Simulation summary

orthorhombic Fe2Si3 (Pbcn), nonmagnetic calculation | r2SCAN meta-GGA | mass per unit volume 5.58 g cm⁻³ | cohesive energy per atom 4.87 eV per atom